HSE06 on r2SCAN geometries predicts that an O atom (bonded to 1 Ga and 3 Zn; 3.66 Å from the defect) at an O vacancy holding one H (charge -1; as H on metal; the missing O was bonded to 2 In, 1 Ga and 1 Zn; nearest metals In at 1.6 Å, In at 2.0 Å, Zn at 2.2 Å, Ga at 3.3 Å and Ga at 3.4 Å) in amorphous InGaZnO4 (remark: such values missed their lab check; a learned potential made the glass; metals trap two of the electrons, and in HSE06 such forms are almost never as stable as charge +1) has a quadrupole coupling C_Q of ¹⁷O of -3.74 MHz.